Computed values

Q: What does SevenNet-l3i5 (machine-learned potential) give for Fe2Co7Ni (space group P3m1)?
A: The lowest zone-centre optic mode frequency (negative when imaginary) is 53.26 cm^-1.

Task: estimate the PET-OMat-S (machine-learned potential) result for TaP (space group P-6m2) (+1.2% biaxial strain in the (0001) plane).
Answer: strain energy 4.573 meV per atom and average in-plane stress (σ_xx + σ_yy)/2 (tensile > 0) 3.766 GPa

Q: What does GGA-PBEsol give for MnFe2Pd4Ni5 (space group Pmm2) (+2.4% biaxial strain in the (100) plane, other dimensions held) (remark: doubtful)?
A: The strain energy is 18.24 meV per atom.

Q: What does PET-OMAD-S (machine-learned potential) give for Li3Zr2Ir3B (space group R3m) (-2.25% uniaxial strain along [0001], other dimensions held)?
A: The strain energy is 5.062 meV per atom and the axial stress under uniaxial loading (tensile positive) is -5.423 GPa.

Task: estimate the GGA-PBEsol result for La4Zr3O12 (space group R-3) (-0.5% biaxial strain in the (0001) plane).
Answer: m_h* (harmonic average over directions) 1.134 m₀, strain energy 0.815 meV per atom and average in-plane stress (σ_xx + σ_yy)/2 (tensile > 0) -1.725 GPa

Task: estimate the rev-vdW-DF2 result for CuGeAl2S5 (space group P3m1) (remark: doubtful).
Answer: average DOS within approximately ±0.2 eV of the Fermi level 0.354 states/eV per atom

Q: What does rSCAN give for rock salt CdTe (-4.5% biaxial strain in the (001) plane, other dimensions held)?
A: The average DOS within approximately ±0.2 eV of the Fermi level is 0.308 states/eV per atom, the ⟨v_F⟩ is 5.807 10⁵ m/s, the strain energy is 52.75 meV per atom and the average in-plane stress (σ_xx + σ_yy)/2 (tensile > 0) is -7.642 GPa.

Task: estimate the PET-OMat-S (machine-learned potential) result for PbVO2Se (space group P4/mmm).
Answer: incompressibility 100 GPa

Q: What does GGA-PBE give for Y2CdP2Br2 (space group R3m)?
A: The average volume per atom is 30.0 Å³ per atom.

Q: What does GGA-PBEsol give for ScInGa2O6 (space group R3) (+0.75% biaxial strain in the (0001) plane) (remark: doubtful)?
A: The m_h* (harmonic average over directions) is 2.815 m₀.

Q: What does SevenNet-0 (machine-learned potential) give for IrNi3Si4 (space group Pm)?
A: The Voigt–Reuss–Hill shear modulus is 42.66 GPa, the VRH Young's modulus is 118.4 GPa, the ν (Hill average) is 0.387, the aggregate compressional wave velocity V_P is 5.451 km s⁻¹, the transverse elastic wave velocity in the polycrystal is 2.337 km s⁻¹ and the Debye temperature from elastic constants is 336.4 K.

Task: estimate the vdW-DF-cx result for Mg3Cd2O5 (space group I4/mmm).
Answer: computed smallest direct gap 2.022 eV